1. GeMnTm (Pnma): r2SCAN plasma frequency 1.47 eV, rms Fermi velocity 1.71 ×10⁵ m/s, resistivity times mean free path 41.7 ×10⁻¹⁶ Ω m², lowest plasma frequency 1.23 eV, highest plasma frequency 1.61 eV, resistivity times mean free path along best axis 34.1 ×10⁻¹⁶ Ω m²
2. Fe3Rh4Si (I4/mmm): r2SCAN plasma frequency 4.17 eV, rms Fermi velocity 4.23 ×10⁵ m/s, resistivity times mean free path 15.7 ×10⁻¹⁶ Ω m², lowest plasma frequency 4.08 eV, highest plasma frequency 4.34 eV, resistivity times mean free path along best axis 15.3 ×10⁻¹⁶ Ω m²